DFT results

Formula & System & Method & Remark & Result \\
\hline
gaseous YCl2(NEtMe)⁺ & doublet, rearranged, cation of: dichloro(ethylmethylamido)yttrium & ωB97X-D3(BJ) & - & shortest Y-Cl distance 2.391 Å; Y-N distance 2.337 Å \\
S on O's site near the interface of amorphous Al2O3 on monolayer MoS2 & within a-Al$_2$O$_3$, 1.0 Å beyond interface 1, first shell of 3 Al & HSE06+D3(BJ) & one site in one model & net spin moment (charge state 0) 0.00 μB; length of the S atom's shortest bond, to Al (charge state 0) 2.226 Å; intrinsic atomic orbital (IAO) charge of the S atom (charge state 0) -0.50 e \\
interstitial N at the (110) twin boundary in MnP-type NiSi & 1.47 solute atoms per nm² & DFT-r2SCAN & - & shortest N-Si distance 1.76 Å; shortest N-Ni distance 1.95 Å; Bader charge of the N solute -2.23 e; expansion normal to the boundary, relative to the clean one 0.09 Å \\
bare Mo(110) surface & reaction HfCl4 → HfCl3* + Cl* at a full inhibitor layer of 3-hexyne (bound by hexyne → C6H9* + ½ H2; 3.3 per nm²), less one molecule per cell,, 1.54 nm² supercell & r²SCAN+rVV10 & not checked against measurements & reaction energy (from the separated reactants to the adsorbed products) -2.18 eV \\
Al on Zr's site in a stack of amorphous ZrO2 between TiN(001) electrodes with 5.2 more O per nm² & 8.4 Å from the electrode's outer plane at interface 1, in the amorphous ZrO2, at a site bonded to 6 O, 8.6×10¹³ per cm² & DFT-r2SCAN & one site in one model & charge state at the electrode's Fermi level -1 e; number of Bader electrons that the electrode gains from the defect -0.34; Bader charge of the Al atom 2.58 e; length of the Al atom's shortest bond, to O 1.76 Å \\
gaseous InCl2(NiPr2) & name: dichloro(diisopropylamido)indium & binary-encounter-Bethe (BEB) theory on Hartree-Fock orbitals with an ωB97M-V threshold & not checked against measurements & electron-impact ionization rate coefficient (Maxwellian electrons, kT = 2 eV) 5.6e-16 m³/s; electron-impact ionization rate coefficient (Maxwellian electrons, kT = 3 eV) 4.6e-15 m³/s; electron-impact ionization rate coefficient (Maxwellian electrons, kT = 5 eV) 3.1e-14 m³/s; electron-impact ionization rate coefficient (Maxwellian electrons, kT = 10 eV) 1.7e-13 m³/s \\
gaseous Ti(SH)3 & name: tris(sulfanyl)titanium & r²SCAN-D4//ωB97X-D3(BJ) & not checked against measurements & vertical ionization energy 7.85 eV; adiabatic ionization energy 7.53 eV; vertical electron affinity 1.24 eV; adiabatic electron affinity 1.66 eV; anion vertical detachment energy 2.00 eV \\
(101)-oriented α-cristobalite SiO$_2$ with 4.9 single surface silanol groups per square nanometer & etch step (*CH2)(*O)2SiF + HF(g) → (*CH2)(*O)SiF2 + *OH (HF breaking the Si-O back bond; CH2 in place of one of the site's O neighbours), 1.63 nm² surface cell & RPBE//r²SCAN+rVV10 & r2SCAN+rVV10 missed its lab check on barriers & activation barrier (from the adsorbed state) 1.68 eV; transition-state energy (relative to the separated reactants) 1.26 eV; reverse barrier 0.80 eV \\
polar orthorhombic (Pca21) ZrO2 with Sn on 6.25% of the cation sites & stress-free, one quasi-random Zr30Sn2O64 cell & r²SCAN+rVV10 & - & effective coordination number of Sn 6.4; mean bond length of Sn 2.114 Å; effective coordination number of Zr 6.7; mean bond length of Zr 2.146 Å; effective coordination number of O 3.4; mean bond length of O 2.143 Å \\
O vacancy near the amorphous HfO$_2$/amorphous InGaZnO$_4$ interface & 2.6 Å into the amorphous InGaZnO4 from interface 2, total charge +1, reaction: H in the O vacancy → the vacancy + H on a nearby anion & r²SCAN + harmonic transition-state theory & one path at one site in one model; only H's modes are counted; no tunnelling; not checked against measurements & kinetic isotope effect on the forward rate, hydrogen over deuterium (at 125 °C) 1.8; kinetic isotope effect on the forward rate, hydrogen over deuterium (at 400 °C) 1.6; kinetic isotope effect on the reverse rate, hydrogen over deuterium (at 125 °C) 5.9; kinetic isotope effect on the reverse rate, hydrogen over deuterium (at 400 °C) 2.9 \\
H⁻ + Se(NCO)⁺ ion-pair channel of gas-phase SeH(NCO) under electron impact & - & B2GP-PLYP-D3(BJ)//ωB97X-D3(BJ) & not checked against measurements & thermochemical threshold energy at 0 K 11.39 eV \\
pristine Ru(0001) & surface Ru atom (bonded to H and 9 Ru, and to S of the adsorbate; 0.1 Å above the adsorbate-free surface's top heavy atom) beside reacted HexSH (split into C6H13S (on Ru) and H (on Ru)), θ = 0.99 nm⁻² & r²SCAN on r²SCAN+rVV10 geometries & other products may be lower & Bader charge of Ru (ground state) 0.12 e; Bader charge of Ru (with the core hole, counting its charge) -0.19 e \\
Al(CH$_2$CHCH$_2$)I(ads) on NiAl(110) with Al/Ni termination & - & optB88-vdW//rev-vdW-DF2 & the same calculation in rev-vdW-DF2 missed its lab check & formation energy (against Al(s), CH4(g), HI(g) and H2(g)) 0.48 eV \\
one N atom on free-standing pristine monolayer 1H-MoS2 & at the transition state for passing through & rev-vdW-DF2 on r²SCAN+rVV10 geometries & bonds of the sheet break open & net spin moment 1 μB \\
bare Cu(111) surface & reaction C2F3O2* → C2F3O* + O* at a full inhibitor layer of CF3COOH (bound by CF3COOH → C2O2F3* + ½ H2; 6.1 per nm²), 1.48 nm² supercell & optB88-vdW//r²SCAN+rVV10 & r2SCAN+rVV10 missed its lab check on layers' densities and losses; other bonds change too & activation barrier 2.33 eV \\
periclase (magnesium oxide) & Mg-site Zr, charge-state-specific ground-state geometry & DFT-r2SCAN & the supercell may bias an open shell's anisotropy; not checked against measurements & slope of the formation energy with tensile biaxial strain in the (001) plane (charge 0, minimum over orientations) -170 meV/%; slope of the formation energy with tensile biaxial strain in the (001) plane (charge 0, maximum over orientations) -122 meV/%; slope of the formation energy with tensile strain under uniaxial stress along [110] (charge 0, minimum over orientations) -81 meV/%; slope of the formation energy with tensile strain under uniaxial stress along [110] (charge 0, maximum over orientations) -58 meV/% \\